Simulation summary

Ag₅Se₃ (P1̄, No. 2) by r2SCAN => volume per atom 21.6 Å^3/atom
BaC₂O₂N₄·3H₂O (0 1 0) surface (Pnma, No. 62) by r2SCAN+rVV10 (remark: perhaps lowered by a distortion) => surface formation energy 0.30 J/m2
Ir₂LaO₆ (P3̄1m, No. 162) by r2SCAN => bulk modulus B_0 151 GPa
Mg₁₈S₁₈Se₁₇TeZn₁₈ (112̄0) surface (P3m1, No. 156) by r2SCAN => surface formation energy 0.50 J/m2
GeNi₃Te₂ (P6₃/mmc, No. 194) by r2SCAN+rVV10 => volume per atom 18.1 Å^3/atom
B₈F₃₂Ga₇Ru (P1, No. 1) by r2SCAN (remark: the magnetic order is undecided) => net magnetic moment μ 0.06 μ_B/atom
AsInTe₃ (R3m, No. 160) by HSE06 => calculated minimum direct band gap 1.11 eV
PtSi2 (Pnnm), (101) surface by RPBE => hydrogen adsorption energy calculated with the RPBE functional 0.103 eV, CO adsorption energy using the revised PBE functional of Hammer, Hansen and Nørskov -0.87 eV, E_ads(H) − E_ads(CO) (RPBE) 0.97 eV
CsZnPO₄ (cesium zinc phosphate) (Pna2₁, No. 33) by r2SCAN+rVV10 => net magnetic moment μ 0.00 μ_B/atom
GeHfSe (0 0 1) surface (P4/nmm, No. 129) by r2SCAN => electron work function 4.69 eV
C₃Ta₂Zr (Immm, No. 71) by r2SCAN => elongation of the Wulff shape 1, particle flatness (Wulff model) 1.01, average surface energy γ_avg of the Wulff particle 1.71 J/m2, energy of formation for a particle 5 nanometres in size -0.625 eV per atom, ECS sphericity 0.81
β-gallium nitride by r2SCAN => r2SCAN-calculated ε_inf 5.52 [experimental value: electronic permittivity 5.35 (zinc blende, single crystal, 300 K)]
SSc₃Te (1 0 1) surface (P2₁/m, No. 11) by r2SCAN => surface formation energy 0.86 J/m2
Nd4Cu2O7 (C2/m) by r2SCAN => volume per atom 14.8 Å^3/atom
GaPtZr₆ (1 1 1) surface (Pm3̄, No. 200) by r2SCAN (remark: on (111), S next to Zr, H to Ga and Zr) => energy of dissociatively adsorbed H₂S with adjacent fragments, using the r²SCAN functional -3.19 eV
Fe5B6 (Cmmm) by r2SCAN => volumetric mass density 6.60 g/cm^3, energy relative to competing phases 54 meV per atom, atomization energy per atom 5.68 eV per atom, N(E_F) 0.47 per eV per atom